DFT results

Task: estimate the SG4 result for Y4Ni6TlInGe8 [I-42m] (remark: doubtful: it includes the strain energy of another functional's geometry).
Answer: energy of mixing from Y2Ni3TlGe4 and Y2Ni3InGe4 in the P-4m2 structure 0.209 meV/atom

Q: What does PBEsol give for a Pb2O3(001) slab [Pnma] (thickness t = 5.9 Å)?
A: The electron affinity is 4.03 eV.

Q: What does PBEsol give for Co4Pd4PtNi4 [I4/m]?
A: The density is 11.42 g/cm³, the mean distance to the nearest neighbour is 2.481 Å, the lattice constant a is 9.329 Å, the lattice constant c is 3.646 Å, the mean distance from Pt to its 12 nearest neighbours is 2.664 Å and the mean distance from Pd to its 12 nearest neighbours is 2.610 Å.

Q: What does r2SCAN give for the (100) surface of HfTa2Ge2 [P4/mbm] (10.4 Å film)?
A: The mean distance to the nearest neighbour is 2.655 Å, the distance between the film's outermost nuclei is 9.032 Å and the shortest distance between two atoms is 2.581 Å.

Q: What does SevenNet-0 (machine-learned potential) give for a Ga_Hg center (site 1 of 4) in CdHg4Zn3Te8 [Cm] (sublattice concentration 1/12)?
A: The substitution energy is -0.42 eV.

Task: estimate the HSEsol result for Mg2CdZnS4 [Cm].
Answer: calculated band gap 3.14 eV

Task: estimate the r2SCAN+rVV10 result for Re substituting for Ru in NaLa2RuO6 [P21/c] (1 in 4) (remark: not the ground state).
Answer: substitution energy -1.80 eV

Task: estimate the HSE06 result for a neutral V_Sb center (site 2 of 2) in Al8PAs5Sb2 [Pm] (periodic cell with 64 atoms).
Answer: calculated widest gap near the Fermi level 0.774 eV, calculated gap between filled and empty levels 0.774 eV, net spin moment of the cell 1 μB and largest spin moment on one atom 0.124 μB

Task: estimate the r2SCAN result for I substituting for Se (6-fold site) in SrCaMnSe3 [Cmcm] (1 in 18) (remark: not the ground state).
Answer: substitution energy 2.05 eV

Q: What does PBEsol give for HfTiCu3 [P4/nmm]?
A: The elastic constant C33 is 222.7 GPa, the elastic constant C44 is 76.64 GPa and the Poisson's ratio (Hill average) is 0.334.

Task: estimate the r2SCAN+SOC result for PdW15 [Cmmm] (middle pair).
Answer: density of states within about 0.4 eV of the Fermi level 0.508 states/eV per atom

Q: What does PBEsol+DMFT give for a neutral v_Ga center (next to 6 Ga, 3 Hf and 3 V) in HfV3Ga2N2 [P3m1] (periodic cell with 32 atoms)?
A: The largest lasting moment of a d shell in the paramagnet is 0.487 μB and the largest instantaneous moment of a d shell is 1.890 μB.

Task: estimate the HSE06 result for an Ag_W center in monoclinic WP2 (sublattice concentration 1/12).
Answer: density of states within about 0.4 eV of the Fermi level 0.220 states/eV per atom

Q: What does HSE06 give for Fe3Pt6MnNi2 [C2/m] (remark: not the ground state)?
A: The density of states within about 0.4 eV of the Fermi level is 0.297 states/eV per atom, the spin polarisation near the Fermi level is -34.15 %, the largest spin moment on one atom is 4.279 μB and the energy of mixing from FePt2Ni and FePt2Mn in the P4/mmm structure is 18.51 meV/atom.

Q: What does LDA give for a neutral In_P center (site 1 of 7) in In3Ga5P7As [Pmm2] (periodic cell with 32 atoms)?
A: The largest spin moment on one atom is 0.000 μB.

Q: What does PBE0 give for ordered Al0.75Ga0.25As [P-43m]?
A: The calculated band gap is 2.62 eV.
As measured, Al0.75Ga0.25As (alloy, F-43m) has a band gap of 2.0 eV (300 K, indirect, Schottky barrier photoresponse).

Q: What does HSE06 give for a neutral V_Ag center (site 1 of 2) in PdAg2 [Pnma] (supercell size: 36 atoms, chemical potential limit: Pd-rich) (remark: doubtful: it includes the strain energy of another functional's geometry)?
A: The formation energy is 0.91 eV.

Task: estimate the HSE06 result for the (11-20) surface of AgCu3Al2 [P3m1] (5.5 Å film).
Answer: calculated band gap 0.00 eV

Q: What does r2SCAN give for BeHg3S4 [P-43m]?
A: The highest zone-centre vibration of the computed cell is 464.4 cm⁻¹, the Poisson's ratio (Hill average) is 0.348, the longitudinal speed of sound in a polycrystal is 3.769 km/s, the transverse speed of sound in a polycrystal is 1.819 km/s and the elastic Debye temperature is 215.6 K.

Task: estimate the HSE06 result for the (010) surface of Mg2Ag3In [Cmmm] (6.9 Å film).
Answer: calculated band gap 0.00 eV

Task: estimate the PBEsol result for a Zr_Hf center in Hf2IrNi3Si4 [P-4m2] (sublattice concentration 1/8).
Answer: substitution energy -0.35 eV

Q: What does LDA give for ZnCd7S2Se4Te2 [Imm2] (remark: doubtful: it includes the strain energy of another functional's geometry)?
A: The energy of mixing from Cd4SSe2Te and Zn4SSe2Te in the Amm2 structure is 21.37 meV/atom.

Q: What does WC give for Na5HCl4 [I4/mmm] (remark: without LO-TO splitting)?
A: The highest zone-center phonon is 704 cm⁻¹.

Task: estimate the r2SCAN result for WPd7Pt [Imm2].
Answer: volume 15.0 Å³ per atom

Task: estimate the r2SCAN result for AgBSe2 [I-42d] (remark: doubtful).
Answer: hole mass (harmonic mean over directions) 0.380 m_e

Q: What does HSE06 give for an AgCuSn(100) slab [I4/mmm] (thickness t = 8.2 Å) (remark: doubtful: it includes the strain energy of another functional's geometry)?
A: The surface energy is 0.72 J/m².

Task: estimate the r2SCAN result for an In_Zn center (next to 4 S) in Zn3S2Se [I-4m2] (sublattice concentration 1/15).
Answer: net spin moment of the cell 0.926 μB and largest spin moment on one atom 0.233 μB

Task: estimate the PBEsol+DMFT result for a neutral Fe_Ga center in Cr2FeGaN [P4/mmm] (periodic cell with 30 atoms).
Answer: largest lasting moment of a d shell in the paramagnet 2.539 μB and largest instantaneous moment of a d shell 2.796 μB

Q: What does HISS give for a sheet of TaPt2S2Se4 [Cm] (1 layer) (remark: doubtful)?
A: The work function is 4.87 eV.

Task: estimate the HSEsol result for a neutral V_Ga center (site 1 of 5) in Y2PdGa7 [P4mm] (periodic cell with 30 atoms).
Answer: density of states within about 0.4 eV of the Fermi level 0.276 states/eV per atom

Task: estimate the r2SCAN result for a Cr_Zr center in cubic BaZrO3 (sublattice concentration 1/8).
Answer: net spin moment of the cell 2 μB and largest spin moment on one atom 1.950 μB

Q: What does WC give for Ti2TaW2Mo4 [C2/m]?
A: The density of states within about 0.2 eV of the Fermi level is 0.738 states/eV per atom.